Simulation summary

Within MP2 (Psi4, basis: jun-cc-pV(Q+d)Z), SiO elimination from H3Si–OSiF is found to have an Ea of 1.797 eV. Within CCSD(T) (PySCF, basis: def2-TZVPD), HF attack at the H2Si site of the hydrogen-terminated Si2O2 ring is found to have an Ea of 0.420 eV. Within CCSD(T) at the basis limit, CF2 elimination from F3Si–CF3 is found to have an Ea of 1.202 eV and an E(products) − E(reactants) of 0.389 eV. the reaction of HF with F2Si in an H-capped Si2O2 ring was studied in CCSD(T) at the basis limit, where its Ea equals 0.511 eV and its E(products) − E(reactants) equals -1.732 eV.